Relaxed structures from a DFT study of H at the coincidence interface of Cu(111) with two sheets of 2H-MoS2

They can include metastable forms and reference structures, such as a clean host or a free molecule. Learned potentials proposed many of the starting structures, and made any amorphous part.

A periodic cell (Cu114HMo24S48), relaxed in r2SCAN+rVV10 with the first 31 atoms held:
187
Lattice="-10.0695 4.3602 0 1.2587 -10.9005 0 0 0 24.2559" pbc="T T T"
Cu -2.632 -4.004 0.628
Cu -3.869 -6.248 0.667
Cu -1.297 -6.196 0.668
Cu -5.198 -4.065 0.668
Cu -0.071 -3.953 0.667
Cu -3.957 -1.812 0.667
Cu -1.402 -1.752 0.668
Cu 1.121 -10.512 0.813
Cu -2.593 -8.385 0.753
Cu -0.075 -8.361 0.813
Cu -6.429 -6.229 0.761
Cu -7.684 -4.04 0.813
Cu -8.876 -1.82 0.761
Cu -6.446 -1.847 0.753
Cu -7.65 0.378 0.776
Cu -5.177 0.36 0.776
Cu -2.661 0.397 0.761
Cu -6.398 2.511 0.776
Cu -8.927 2.58 0.753
S -2.632 -4.004 22.599
S -2.005 -9.454 22.706
S -7.037 -7.277 22.706
S -3.888 -6.867 22.655
S -0.783 -6.52 22.654
S -8.926 -4.731 22.714
S -5.735 -4.347 22.654
S -7.665 -1.823 22.706
S -4.483 -1.485 22.655
S -1.378 -1.145 22.654
S -9.595 0.699 22.655
S -6.408 1.083 22.722
Cu -2.607 -6.901 2.737
Cu -3.882 -4.744 2.692
Cu -1.369 -4.722 2.696
Cu -5.151 -2.584 2.737
Cu -2.646 -2.555 2.696
Cu -0.139 -2.537 2.735
Cu -1.363 -9.086 2.812
Cu -7.679 -6.908 2.811
Cu -5.135 -6.913 2.763
Cu -0.104 -6.898 2.787
Cu -6.402 -4.753 2.783
Cu -7.667 -2.568 2.81
Cu -8.935 -0.363 2.765
Cu -6.412 -0.391 2.784
Cu -3.896 -0.388 2.767
Cu -1.394 -0.369 2.787
Cu -7.678 1.817 2.786
Cu -5.134 1.81 2.786
Cu -8.927 -4.734 2.854
Cu -3.881 -7.636 4.809
Cu -1.375 -7.63 4.831
Cu -5.133 -5.463 4.807
Cu -2.628 -5.45 4.794
Cu -0.128 -5.451 4.817
Cu -6.4 -3.296 4.826
Cu -3.88 -3.297 4.794
Cu -1.384 -3.286 4.791
Cu -7.675 -1.108 4.819
Cu -5.145 -1.126 4.809
Cu -2.638 -1.123 4.818
Cu -0.129 -1.112 4.828
Cu -8.943 1.078 4.808
Cu -6.409 1.069 4.806
Cu -3.889 1.068 4.823
Cu -7.663 3.258 4.822
Cu -0.123 -9.831 4.858
Cu -7.661 -5.466 4.855
Cu -8.935 -3.276 4.854
Cu -7.677 0.336 6.842
Cu -5.147 0.331 6.845
Cu -6.406 2.513 6.845
Cu 1.132 -10.567 6.891
Cu -2.628 -8.37 6.87
Cu -0.124 -8.369 6.89
Cu -6.423 -6.216 6.874
Cu -3.85 -6.205 6.873
Cu -1.376 -6.18 6.903
Cu -7.672 -4.014 6.887
Cu -5.135 -3.991 6.881
Cu -2.622 -4.011 6.911
Cu -0.13 -4.01 6.886
Cu -3.888 -1.853 6.892
Cu -8.937 -1.826 6.882
Cu -6.405 -1.846 6.865
Cu -1.387 -1.849 6.894
Cu -2.642 0.331 6.885
Cu -8.942 2.516 6.866
H -5.119 -5.468 7.945
Cu -1.378 -9.112 8.912
Cu -7.685 -6.952 8.919
Cu -0.112 -6.909 8.944
Cu -8.931 -4.757 8.911
Cu -7.666 -2.564 8.907
Cu -8.938 -0.365 8.919
Cu -6.419 -0.392 8.866
Cu -3.92 -0.406 8.926
Cu -1.407 -0.41 8.941
Cu -7.678 1.789 8.865
Cu -5.144 1.783 8.87
Cu -5.124 -6.979 8.963
Cu -2.606 -6.941 8.982
Cu -6.423 -4.75 8.979
Cu -3.859 -4.75 9.048
Cu -1.374 -4.739 9.007
Cu -5.163 -2.569 8.978
Cu -2.656 -2.575 9.005
Cu -0.135 -2.567 8.96
Cu -6.418 1.058 10.847
Cu -0.129 -9.834 10.916
Cu -7.692 -5.511 10.936
Cu -8.913 -3.305 10.918
Cu -7.676 -1.096 10.896
Cu -3.914 1.046 10.902
Cu -7.665 3.213 10.918
Cu -3.858 -7.734 10.995
Cu -1.318 -7.692 10.996
Cu -0.057 -5.451 11.025
Cu -6.47 -3.33 11.002
Cu -5.235 -1.109 10.982
Cu -2.701 -1.082 11.023
Cu -0.135 -1.075 10.98
Cu -8.9 1.114 10.964
Cu -5.169 -5.558 11.058
Cu -2.597 -5.519 11.076
Cu -3.957 -3.309 11.075
Cu -1.376 -3.252 11.062
S -3.682 -8.673 13.268
S -0.559 -8.329 13.259
S -8.714 -6.551 13.255
S -5.543 -6.128 13.308
S -7.428 -3.613 13.261
S -4.275 -3.269 13.349
S -1.185 -2.927 13.341
S -9.389 -1.081 13.292
S -6.171 -0.733 13.262
S -3.032 -0.393 13.29
S -8.108 1.817 13.259
S -2.438 -5.773 13.351
Mo -8.926 -4.711 14.842
Mo -6.407 1.101 14.835
Mo -2.001 -9.441 14.851
Mo -7.036 -7.253 14.853
Mo -3.891 -6.886 14.897
Mo -0.753 -6.534 14.892
Mo -5.778 -4.338 14.899
Mo -2.63 -3.986 14.943
Mo -7.67 -1.806 14.85
Mo -4.511 -1.446 14.887
Mo -1.363 -1.084 14.886
Mo -9.558 0.733 14.883
S -3.682 -8.731 16.413
S -0.53 -8.369 16.414
S -8.701 -6.513 16.413
S -5.584 -6.169 16.44
S -7.481 -3.614 16.416
S -9.336 -1.088 16.432
S -6.21 -0.706 16.409
S -3.043 -0.342 16.431
S -8.07 1.832 16.409
S -2.42 -5.824 16.477
S -4.325 -3.245 16.475
S -1.139 -2.884 16.468
S -3.912 -6.929 19.521
S -0.73 -6.566 19.523
S -5.801 -4.371 19.523
S -2.632 -4.004 19.474
S -4.525 -1.434 19.521
S -1.365 -1.077 19.523
S -9.529 0.71 19.52
S -2.007 -9.441 19.551
S -7.048 -7.285 19.551
S -8.926 -4.732 19.564
S -7.653 -1.828 19.551
S -6.409 1.082 19.557
Mo -2.429 -5.817 21.043
Mo -4.303 -3.274 21.043
Mo -1.163 -2.923 21.043
Mo -3.687 -8.724 21.108
Mo -0.539 -8.362 21.114
Mo -8.716 -6.553 21.114
Mo -5.573 -6.182 21.087
Mo -7.452 -3.638 21.114
Mo -9.345 -1.102 21.087
Mo -6.192 -0.731 21.109
Mo -3.047 -0.369 21.087
Mo -8.088 1.801 21.108

A periodic cell (Cu114HMo24S48), relaxed in r2SCAN+rVV10 with the first 31 atoms held:
187
Lattice="-10.0695 4.3602 0 1.2587 -10.9005 0 0 0 24.2559" pbc="T T T"
Cu -2.632 -4.004 0.628
Cu -3.869 -6.248 0.667
Cu -1.297 -6.196 0.668
Cu -5.198 -4.065 0.668
Cu -0.071 -3.953 0.667
Cu -3.957 -1.812 0.667
Cu -1.402 -1.752 0.668
Cu 1.121 -10.512 0.813
Cu -2.593 -8.385 0.753
Cu -0.075 -8.361 0.813
Cu -6.429 -6.229 0.761
Cu -7.684 -4.04 0.813
Cu -8.876 -1.82 0.761
Cu -6.446 -1.847 0.753
Cu -7.65 0.378 0.776
Cu -5.177 0.36 0.776
Cu -2.661 0.397 0.761
Cu -6.398 2.511 0.776
Cu -8.927 2.58 0.753
S -2.632 -4.004 22.599
S -2.005 -9.454 22.706
S -7.037 -7.277 22.706
S -3.888 -6.867 22.655
S -0.783 -6.52 22.654
S -8.926 -4.731 22.714
S -5.735 -4.347 22.654
S -7.665 -1.823 22.706
S -4.483 -1.485 22.655
S -1.378 -1.145 22.654
S -9.595 0.699 22.655
S -6.408 1.083 22.722
Cu -2.606 -6.898 2.737
Cu -3.881 -4.74 2.695
Cu -1.367 -4.72 2.696
Cu -5.149 -2.58 2.737
Cu -2.643 -2.553 2.696
Cu -0.139 -2.537 2.733
Cu -1.363 -9.084 2.811
Cu -7.678 -6.904 2.807
Cu -5.134 -6.908 2.766
Cu -0.1 -6.897 2.786
Cu -6.399 -4.75 2.787
Cu -7.664 -2.566 2.812
Cu -8.933 -0.361 2.767
Cu -6.412 -0.386 2.787
Cu -3.896 -0.385 2.766
Cu -1.395 -0.367 2.783
Cu -7.678 1.821 2.786
Cu -5.135 1.814 2.785
Cu -8.925 -4.732 2.854
Cu -3.878 -7.626 4.809
Cu -1.371 -7.626 4.828
Cu -5.126 -5.454 4.816
Cu -0.124 -5.453 4.816
Cu -2.625 -5.448 4.794
Cu -6.393 -3.29 4.83
Cu -3.879 -3.29 4.794
Cu -1.383 -3.286 4.794
Cu -7.672 -1.103 4.823
Cu -5.145 -1.118 4.81
Cu -2.638 -1.116 4.816
Cu -0.128 -1.107 4.817
Cu -8.944 1.08 4.809
Cu -6.41 1.08 4.808
Cu -3.892 1.077 4.82
Cu -7.662 3.269 4.819
Cu -0.124 -9.828 4.854
Cu -7.654 -5.462 4.855
Cu -8.926 -3.274 4.857
Cu -7.674 0.344 6.849
Cu -5.15 0.342 6.845
Cu -8.91 2.512 6.848
Cu -6.4 2.537 6.848
Cu 1.139 -10.526 6.875
Cu -2.63 -8.356 6.863
Cu -0.119 -8.357 6.891
Cu -6.381 -6.185 6.881
Cu -3.872 -6.178 6.889
Cu -1.378 -6.178 6.897
Cu -7.652 -4.01 6.893
Cu -5.128 -4.012 6.897
Cu -2.633 -4.017 6.917
Cu -0.131 -4.02 6.889
Cu -1.415 -1.862 6.881
Cu -8.928 -1.822 6.886
Cu -6.399 -1.842 6.866
Cu -3.893 -1.849 6.892
Cu -2.652 0.346 6.881
H -0.13 -1.119 7.933
Cu -1.377 -9.093 8.908
Cu -7.633 -6.912 8.936
Cu -5.116 -6.933 8.924
Cu -0.115 -6.888 8.945
Cu -8.925 -4.721 8.919
Cu -6.385 -4.75 8.941
Cu -7.66 -2.547 8.912
Cu -8.926 -0.352 8.928
Cu -6.405 -0.385 8.87
Cu -3.916 -0.403 8.923
Cu -7.652 1.795 8.877
Cu -5.136 1.798 8.867
Cu -2.615 -6.919 8.966
Cu -3.881 -4.756 9.008
Cu -1.374 -4.726 9.008
Cu -5.16 -2.578 8.967
Cu -2.662 -2.574 9.017
Cu -0.124 -2.58 9.006
Cu -1.425 -0.378 8.975
Cu -0.12 -9.8 10.931
Cu -7.676 -5.471 10.925
Cu -8.906 -3.276 10.926
Cu -7.661 -1.078 10.907
Cu -6.395 1.072 10.854
Cu -3.905 1.062 10.897
Cu -7.637 3.24 10.91
Cu -3.85 -7.715 10.975
Cu -1.319 -7.667 10.985
Cu -5.155 -5.538 11.024
Cu -0.05 -5.429 11.027
Cu -6.456 -3.315 10.984
Cu -5.22 -1.106 10.974
Cu -2.694 -1.068 11.034
Cu -0.116 -1.039 11.016
Cu -8.873 1.141 10.992
Cu -2.595 -5.501 11.065
Cu -3.945 -3.307 11.069
Cu -1.368 -3.233 11.075
S -3.694 -8.709 13.26
S -0.569 -8.363 13.255
S -5.561 -6.161 13.293
S -2.448 -5.8 13.343
S -7.448 -3.643 13.255
S -4.289 -3.295 13.343
S -1.197 -2.955 13.348
S -9.403 -1.108 13.296
S -6.187 -0.762 13.259
S -3.042 -0.424 13.295
S -8.129 1.781 13.266
S -9.99 4.31 13.263
Mo -2.015 -9.471 14.848
Mo -8.939 -4.743 14.841
Mo -6.422 1.071 14.833
Mo -7.047 -7.284 14.854
Mo -3.906 -6.915 14.885
Mo -0.767 -6.565 14.889
Mo -5.792 -4.37 14.889
Mo -2.645 -4.017 14.94
Mo -7.685 -1.836 14.85
Mo -4.527 -1.475 14.886
Mo -1.379 -1.116 14.894
Mo -9.574 0.701 14.892
S -0.543 -8.399 16.412
S -8.711 -6.543 16.414
S -5.593 -6.197 16.433
S -7.492 -3.646 16.412
S -9.35 -1.123 16.434
S -6.225 -0.735 16.408
S -3.062 -0.369 16.433
S -8.082 1.803 16.412
S -4.955 2.144 16.407
S -2.437 -5.856 16.47
S -4.343 -3.277 16.47
S -1.158 -2.918 16.474
S -3.912 -6.93 19.521
S -0.731 -6.567 19.522
S -5.801 -4.372 19.523
S -2.633 -4.006 19.474
S -4.526 -1.435 19.52
S -1.366 -1.078 19.523
S -9.529 0.709 19.52
S -2.007 -9.442 19.551
S -7.048 -7.286 19.551
S -8.926 -4.732 19.564
S -7.653 -1.829 19.55
S -6.409 1.081 19.557
Mo -2.43 -5.818 21.043
Mo -4.303 -3.274 21.043
Mo -1.164 -2.923 21.043
Mo -3.687 -8.724 21.108
Mo -0.539 -8.362 21.114
Mo -8.716 -6.554 21.114
Mo -5.573 -6.183 21.087
Mo -7.453 -3.639 21.114
Mo -9.345 -1.103 21.086
Mo -6.192 -0.732 21.108
Mo -3.048 -0.369 21.087
Mo -8.088 1.801 21.108

A periodic cell (Cu114HMo24S48), relaxed in r2SCAN+rVV10 with the first 31 atoms held:
187
Lattice="-10.0695 4.3602 0 1.2587 -10.9005 0 0 0 24.2559" pbc="T T T"
Cu -2.632 -4.004 0.628
Cu -3.869 -6.248 0.667
Cu -1.297 -6.196 0.668
Cu -5.198 -4.065 0.668
Cu -0.071 -3.953 0.667
Cu -3.957 -1.812 0.667
Cu -1.402 -1.752 0.668
Cu 1.121 -10.512 0.813
Cu -2.593 -8.385 0.753
Cu -0.075 -8.361 0.813
Cu -6.429 -6.229 0.761
Cu -7.684 -4.04 0.813
Cu -8.876 -1.82 0.761
Cu -6.446 -1.847 0.753
Cu -7.65 0.378 0.776
Cu -5.177 0.36 0.776
Cu -2.661 0.397 0.761
Cu -6.398 2.511 0.776
Cu -8.927 2.58 0.753
S -2.632 -4.004 22.599
S -2.005 -9.454 22.706
S -7.037 -7.277 22.706
S -3.888 -6.867 22.655
S -0.783 -6.52 22.654
S -8.926 -4.731 22.714
S -5.735 -4.347 22.654
S -7.665 -1.823 22.706
S -4.483 -1.485 22.655
S -1.378 -1.145 22.654
S -9.595 0.699 22.655
S -6.408 1.083 22.722
Cu -2.606 -6.899 2.735
Cu -3.883 -4.743 2.694
Cu -1.369 -4.72 2.694
Cu -5.151 -2.582 2.735
Cu -2.646 -2.554 2.694
Cu -0.14 -2.535 2.735
Cu -1.363 -9.084 2.81
Cu -7.68 -6.906 2.81
Cu -5.135 -6.909 2.765
Cu -0.101 -6.896 2.787
Cu -6.401 -4.752 2.787
Cu -7.665 -2.566 2.811
Cu -8.935 -0.361 2.765
Cu -6.412 -0.387 2.785
Cu -3.897 -0.385 2.765
Cu -1.396 -0.367 2.786
Cu -7.679 1.82 2.785
Cu -5.136 1.813 2.785
Cu -8.926 -4.732 2.854
Cu -3.878 -7.628 4.807
Cu -1.372 -7.626 4.828
Cu -5.132 -5.459 4.817
Cu -2.629 -5.449 4.791
Cu -0.129 -5.448 4.816
Cu -6.397 -3.293 4.827
Cu -3.883 -3.294 4.791
Cu -1.389 -3.286 4.791
Cu -7.675 -1.102 4.819
Cu -5.146 -1.122 4.806
Cu -2.64 -1.121 4.816
Cu -0.131 -1.108 4.826
Cu -8.946 1.083 4.805
Cu -6.41 1.078 4.806
Cu -3.889 1.072 4.82
Cu -7.665 3.264 4.819
Cu -0.123 -9.829 4.856
Cu -7.66 -5.465 4.856
Cu -8.928 -3.274 4.856
Cu -5.151 0.337 6.84
Cu -7.68 0.351 6.839
Cu -6.402 2.535 6.841
Cu 1.133 -10.561 6.887
Cu -2.627 -8.364 6.86
Cu -0.12 -8.363 6.888
Cu -6.394 -6.193 6.882
Cu -3.876 -6.184 6.886
Cu -1.382 -6.176 6.892
Cu -7.659 -4.016 6.888
Cu -5.136 -4.015 6.894
Cu -2.636 -4.013 6.91
Cu -0.134 -4.002 6.883
Cu -3.895 -1.853 6.884
Cu -8.936 -1.819 6.881
Cu -6.408 -1.844 6.859
Cu -1.388 -1.847 6.891
Cu -2.644 0.333 6.88
Cu -8.939 2.53 6.858
Cu -1.38 -9.109 8.903
Cu -7.664 -6.925 8.902
Cu -5.123 -6.938 8.924
Cu -0.12 -6.901 8.94
Cu -6.392 -4.754 8.943
Cu -8.929 -4.744 8.907
Cu -7.675 -2.559 8.902
Cu -8.933 -0.35 8.92
Cu -6.423 -0.386 8.857
Cu -3.923 -0.402 8.922
Cu -1.396 -0.396 8.939
Cu -7.667 1.806 8.856
Cu -5.146 1.789 8.858
Cu -2.621 -6.936 8.958
Cu -3.904 -4.766 8.987
Cu -1.354 -4.739 8.985
Cu -5.173 -2.57 8.958
Cu -2.652 -2.544 8.985
Cu -0.117 -2.544 8.954
H -2.64 -4.018 10.391
Cu -6.414 1.068 10.836
Cu -0.125 -9.815 10.914
Cu -7.684 -5.487 10.917
Cu -8.913 -3.295 10.915
Cu -7.666 -1.087 10.892
Cu -3.92 1.063 10.894
Cu -7.654 3.228 10.895
Cu -3.869 -7.726 10.972
Cu -1.32 -7.692 10.979
Cu -5.18 -5.554 11.028
Cu -0.036 -5.451 11.025
Cu -6.478 -3.322 10.982
Cu -5.233 -1.096 10.971
Cu -2.695 -1.047 11.025
Cu -0.112 -1.042 10.975
Cu -8.88 1.128 10.965
Cu -2.592 -5.58 11.087
Cu -4.012 -3.271 11.088
Cu -1.305 -3.198 11.086
S -3.676 -8.695 13.262
S -0.552 -8.346 13.255
S -8.712 -6.573 13.254
S -5.538 -6.143 13.299
S -7.424 -3.628 13.257
S -9.385 -1.095 13.296
S -6.164 -0.75 13.261
S -3.025 -0.411 13.297
S -8.107 1.795 13.259
S -2.432 -5.787 13.361
S -4.268 -3.283 13.361
S -1.181 -2.943 13.358
Mo -8.92 -4.729 14.839
Mo -6.402 1.084 14.833
Mo -1.995 -9.457 14.851
Mo -7.029 -7.27 14.85
Mo -3.887 -6.904 14.893
Mo -0.747 -6.552 14.894
Mo -5.774 -4.356 14.896
Mo -7.664 -1.822 14.851
Mo -4.507 -1.461 14.892
Mo -1.358 -1.1 14.893
Mo -9.552 0.716 14.89
Mo -2.626 -4.003 14.954
S -3.678 -8.747 16.411
S -0.522 -8.387 16.413
S -8.691 -6.528 16.413
S -5.579 -6.187 16.437
S -7.476 -3.632 16.414
S -9.328 -1.107 16.435
S -6.207 -0.72 16.411
S -3.04 -0.354 16.436
S -8.062 1.818 16.409
S -2.417 -5.846 16.479
S -4.325 -3.262 16.479
S -1.133 -2.9 16.477
S -3.912 -6.93 19.521
S -0.73 -6.567 19.523
S -5.801 -4.372 19.523
S -2.632 -4.005 19.474
S -4.525 -1.435 19.52
S -1.365 -1.077 19.523
S -9.529 0.709 19.52
S -2.007 -9.441 19.55
S -7.048 -7.286 19.551
S -8.926 -4.732 19.564
S -7.652 -1.829 19.55
S -6.408 1.082 19.557
Mo -2.429 -5.817 21.043
Mo -4.303 -3.274 21.043
Mo -1.164 -2.923 21.043
Mo -3.687 -8.724 21.108
Mo -0.539 -8.363 21.114
Mo -8.715 -6.554 21.114
Mo -5.573 -6.183 21.087
Mo -7.453 -3.639 21.114
Mo -9.345 -1.103 21.087
Mo -6.192 -0.732 21.108
Mo -3.048 -0.369 21.087
Mo -8.087 1.801 21.108

A slab (Cu114HMo24S48), relaxed in r2SCAN+rVV10 with the first 31 atoms held:
187
Lattice="-10.0695 4.3602 0 1.2587 -10.9005 0 0 0 34.94" pbc="T T F"
S -2.632 -4.004 15.807
S -2.005 -9.453 15.914
S -7.037 -7.276 15.914
S -3.888 -6.866 15.863
S -0.783 -6.52 15.862
S -8.925 -4.73 15.922
S -5.735 -4.347 15.862
S -7.665 -1.822 15.914
S -4.483 -1.485 15.863
S -1.377 -1.145 15.862
S -9.595 0.7 15.863
S -6.408 1.083 15.93
Cu -3.868 -6.247 18.131
Cu -1.297 -6.195 18.132
Cu -5.197 -4.064 18.132
Cu -2.632 -4.004 18.092
Cu -0.071 -3.953 18.131
Cu -3.956 -1.811 18.131
Cu -1.401 -1.752 18.132
Cu -2.593 -8.385 18.217
Cu -6.429 -6.229 18.224
Cu -8.876 -1.819 18.224
Cu -6.445 -1.847 18.217
Cu -7.65 0.378 18.24
Cu -5.176 0.36 18.24
Cu -2.66 0.397 18.224
Cu -6.398 2.511 18.24
Cu -8.927 2.581 18.217
Cu 1.121 -10.511 18.276
Cu -0.075 -8.361 18.276
Cu -7.684 -4.04 18.276
S -3.676 -8.736 6.51
S -0.53 -8.372 6.51
S -8.711 -6.556 6.51
S -5.564 -6.192 6.511
S -2.418 -5.829 6.511
S -7.452 -3.649 6.51
S -4.305 -3.286 6.511
S -1.159 -2.922 6.511
S -9.341 -1.105 6.511
S -6.194 -0.742 6.51
S -3.047 -0.379 6.511
S -8.082 1.801 6.51
Mo -1.998 -9.462 8.067
Mo -7.033 -7.282 8.067
Mo -3.886 -6.919 8.068
Mo -0.739 -6.556 8.068
Mo -8.921 -4.739 8.067
Mo -5.775 -4.376 8.068
Mo -2.628 -4.012 8.069
Mo -7.662 -1.832 8.067
Mo -4.516 -1.468 8.068
Mo -1.369 -1.105 8.068
Mo -9.55 0.711 8.068
Mo -6.404 1.075 8.067
S -3.677 -8.736 9.626
S -0.529 -8.373 9.626
S -8.711 -6.555 9.626
S -5.565 -6.192 9.626
S -2.418 -5.83 9.626
S -7.453 -3.649 9.626
S -4.307 -3.285 9.626
S -1.158 -2.922 9.626
S -9.34 -1.106 9.626
S -6.194 -0.742 9.626
S -3.047 -0.378 9.626
S -8.081 1.802 9.626
S -3.911 -6.928 12.728
S -0.731 -6.565 12.73
S -5.8 -4.371 12.73
S -2.632 -4.005 12.683
S -4.524 -1.435 12.728
S -1.365 -1.078 12.73
S -9.53 0.71 12.728
S -2.006 -9.442 12.759
S -7.047 -7.285 12.759
S -8.925 -4.731 12.772
S -7.653 -1.828 12.759
S -6.408 1.082 12.766
Mo -3.686 -8.722 14.316
Mo -0.538 -8.361 14.321
Mo -8.716 -6.553 14.322
Mo -5.572 -6.181 14.294
Mo -2.429 -5.818 14.251
Mo -7.452 -3.638 14.322
Mo -4.303 -3.273 14.251
Mo -1.163 -2.922 14.251
Mo -9.346 -1.102 14.294
Mo -6.19 -0.732 14.316
Mo -3.047 -0.37 14.294
Mo -8.088 1.802 14.316
Cu -5.135 -6.91 20.23
Cu -2.609 -6.903 20.196
Cu -0.106 -6.899 20.249
Cu -6.403 -4.747 20.249
Cu -3.885 -4.742 20.151
Cu -1.37 -4.721 20.151
Cu -5.155 -2.577 20.196
Cu -2.645 -2.553 20.151
Cu -0.136 -2.534 20.196
Cu -8.936 -0.359 20.23
Cu -3.898 -0.385 20.23
Cu -1.392 -0.369 20.249
Cu -1.365 -9.09 20.276
Cu -7.674 -6.904 20.275
Cu -8.927 -4.732 20.319
Cu -7.671 -2.56 20.276
Cu -6.416 -0.384 20.254
Cu -7.676 1.822 20.253
Cu -5.137 1.809 20.254
Cu -2.632 -5.456 22.237
Cu -3.89 -3.289 22.237
Cu -1.384 -3.283 22.237
Cu -0.122 -9.834 22.32
Cu -3.881 -7.639 22.274
Cu -1.379 -7.639 22.288
Cu -7.658 -5.461 22.32
Cu -5.136 -5.458 22.27
Cu -0.131 -5.45 22.269
Cu -8.936 -3.273 22.32
Cu -6.407 -3.282 22.288
Cu -7.68 -1.097 22.298
Cu -5.156 -1.116 22.274
Cu -2.64 -1.121 22.269
Cu -0.119 -1.107 22.288
Cu -8.939 1.087 22.273
Cu -6.411 1.078 22.29
Cu -3.894 1.066 22.298
Cu -7.661 3.264 22.297
Cu -2.636 -8.374 24.349
Cu -6.398 -6.191 24.346
Cu -3.887 -6.195 24.324
Cu -1.384 -6.194 24.327
Cu -5.151 -4.012 24.327
Cu -2.637 -4.016 24.31
Cu -0.124 -4.008 24.324
Cu -8.941 -1.825 24.347
Cu -6.412 -1.837 24.35
Cu -3.9 -1.844 24.323
Cu -1.376 -1.842 24.327
Cu -5.157 0.336 24.338
Cu -2.641 0.329 24.346
Cu -7.677 0.351 24.338
Cu -8.932 2.525 24.348
Cu -6.404 2.527 24.338
Cu 1.143 -10.56 24.354
Cu -0.125 -8.377 24.354
Cu -7.67 -4.011 24.354
Cu -1.381 -9.114 26.389
Cu -7.666 -6.924 26.39
Cu -5.147 -6.927 26.384
Cu -2.637 -6.909 26.404
Cu -0.127 -6.926 26.385
Cu -8.932 -4.746 26.394
Cu -6.411 -4.741 26.386
Cu -3.895 -4.746 26.366
Cu -1.381 -4.744 26.364
Cu -7.679 -2.561 26.39
Cu -5.141 -2.575 26.405
Cu -2.64 -2.567 26.364
Cu -0.136 -2.573 26.404
Cu -8.935 -0.378 26.384
Cu -6.42 -0.385 26.386
Cu -3.903 -0.392 26.384
Cu -1.377 -0.392 26.386
Cu -7.671 1.798 26.385
Cu -5.154 1.79 26.385
Cu -0.124 -9.829 28.426
Cu -3.898 -7.652 28.422
Cu -1.383 -7.653 28.422
Cu -7.678 -5.474 28.426
Cu -5.174 -5.482 28.406
Cu -0.108 -5.481 28.407
Cu -8.932 -3.294 28.427
Cu -6.417 -3.291 28.422
Cu -7.673 -1.109 28.426
Cu -5.159 -1.113 28.423
Cu -2.642 -1.094 28.408
Cu -0.123 -1.112 28.423
Cu -8.934 1.069 28.421
Cu -6.417 1.068 28.421
Cu -3.903 1.069 28.424
Cu -7.674 3.245 28.425
Cu -2.64 -5.47 28.464
Cu -3.897 -3.294 28.464
Cu -1.385 -3.293 28.462
H -2.642 -4.02 29.404
